r²SCAN run on interstitial N at the Σ3 (112)[1-10] symmetric tilt grain boundary in L12 Al3Sc, most favorable interstitial site, 1 solute per 1.64 nm² of boundary (remark: not checked against measurements) finished: segregation energy, E_seg, with the solute at an interstitial site in bulk Al3Sc as reference (negative for attraction) = -0.98 eV
RPBE run on interstitial B at the coincidence interface of Al3Sc(111) with Ru(0001), one solute atom per 0.87 nm², matched at 3:13 surface cells, rotated by 16.1°, Ru strained by 2.7% and 2.7% (remark: not checked against measurements; an idealized interface, with no sites tried inside the Ru) finished: segregation energy of the most favorable segregation site, with respect to an interstitial site in bulk Al3Sc (negative for binding) = -1.30 eV
RPBE+D4 run on interstitial C at the coincidence interface of Al3Sc(111) with two sheets of graphene, 0.87 nm² per solute atom, 3:16 coincidence of surface unit cells, 30° in-plane rotation, strain in graphene of 1.8% and 1.8% (remark: not checked against measurements; an idealized interface, with no sites tried inside the graphene) finished: segregation energy of the most favorable segregation site, with respect to an interstitial site in bulk Al3Sc (negative for binding) = -0.62 eV
r²SCAN run on interstitial F at the coincidence interface of Al3Sc(111) with Ti(0001), one solute atom per 0.87 nm², matched at 1:4 surface cells, rotated by 0°, Ti strained by -1.6% and -1.6% (remark: not checked against measurements; an idealized interface, with no sites tried inside the Ti) finished: segregation energy of the most favorable segregation site, with respect to an interstitial site in bulk Al3Sc (negative for binding) = -1.46 eV
r²SCAN run on interstitial H at the Al3Sc(111)/O-terminated α-quartz SiO2(0001) interface, ground-state interstitial site, one solute per 0.87 nm² of interface, 3:4 surface-cell match, rotation angle 30°, SiO2 under 1.7% and 1.7% in-plane strain (remark: not checked against measurements; an idealized interface, with no sites tried inside the SiO2; the partner has distorted; a lower structure may exist) finished: segregation energy, E_seg, with the solute at an interstitial site in bulk Al3Sc as reference (negative for attraction) = -1.41 eV
r²SCAN run on interstitial N at the metastable form of the coincidence interface of Al3Sc(111) with N-terminated wurtzite AlN(000-1), areal solute density 1/1.16 nm⁻², commensurate 4:13 surface cells, θ = 13.9°, ε(AlN) = 3.2%, 3.2% (remark: not checked against measurements; an idealized interface, with no sites tried inside the AlN; the clean interface may be only metastable) finished: segregation energy of the most favorable segregation site, with respect to an interstitial site in bulk Al3Sc (negative for binding) = -2.01 eV
r²SCAN run on interstitial B at the coincidence interface of Al3Sc(111) with Ti-terminated TiN(111), one solute atom per 0.87 nm², matched at 1:4 surface cells, rotated by 0°, TiN strained by -3.4% and -3.4% (remark: not checked against measurements; an idealized interface, with no sites tried inside the TiN) finished: segregation energy of the most favorable segregation site, with respect to an interstitial site in bulk Al3Sc (negative for binding) = -0.46 eV